* ScTaAl<sub>2</sub> in Pmn2<sub>1</sub>, biaxially strained by -1% in the (001) plane: DFT-PBEsol first-shell Ta bond distance (max.) 2.975 angstrom, lattice strain perpendicular to the (001) planes 0.923 %
* TaVO<sub>4</sub> in Cmmm: DFT-PBE first-shell Ta bond distance (max.) 2.011 angstrom
* M'-yttrium orthotantalate in P2/c, biaxially strained by -2.25% in the (001) plane: DFT-PBEsol first-shell Ta bond distance (max.) 2.224 angstrom, lattice strain perpendicular to the (001) planes 1.582 %
* ordered Ta<sub>0.5</sub>Nb<sub>0.5</sub>N in Pmm2, biaxially strained by +2.4% in the (100) plane: DFT-PBE first-shell Ta bond distance (max.) 2.262 angstrom, lattice strain perpendicular to the (100) planes -0.779 %
* TaNb2C3 in Immm, +2% biaxial strain in the (001) plane: DFT (LDA) first-shell Ta bond distance (max.) 2.255 angstrom, lattice strain perpendicular to the (001) planes -1.184 %
* TaW4 in C2/m, -2.4% biaxial strain in the (001) plane: DFT-PBEsol first-shell Ta bond distance (max.) 2.819 angstrom, lattice strain perpendicular to the (001) planes 2.408 %
* TaWN2 in Imm2, +1% biaxial strain in the (001) plane: DFT-PBE first-shell Ta bond distance (max.) 2.229 angstrom, lattice strain perpendicular to the (001) planes -0.588 %
* ordered K<sub>0.5</sub>Li<sub>0.5</sub>TaO<sub>3</sub> in Pmm2, -0.8% [010] uniaxial strain: DFT-PBE first-shell Ta bond distance (max.) 2.184 angstrom, ⟨ε<sub>⊥</sub>⟩ 0.214 %
* Ta<sub>2</sub>Nb<sub>4</sub>AsP<sub>5</sub> in Imm2: DFT-r2SCAN first-shell Ta bond distance (max.) 2.590 angstrom
* ZrTa<sub>3</sub>Si<sub>4</sub> in Pmm2: DFT-PBEsol first-shell Ta bond distance (max.) 2.971 angstrom
* ordered HfTa<sub>0.5</sub>Nb<sub>0.5</sub>C<sub>2</sub> in C2/m, biaxially strained by -1% in the (001) plane: DFT-PBE first-shell Ta bond distance (max.) 2.253 angstrom, lattice strain perpendicular to the (001) planes 0.493 %
* Ta3Nb2C5 in C2/m, +1.2% biaxial strain in the (010) plane: DFT-PBEsol first-shell Ta bond distance (max.) 2.252 angstrom, lattice strain perpendicular to the (010) planes -0.747 %
* Ta<sub>3</sub>VO<sub>10</sub> in Pm, biaxially strained by +1.2% in the (001) plane: DFT (LDA) first-shell Ta bond distance (max.) 2.192 angstrom, lattice strain perpendicular to the (001) planes -1.074 %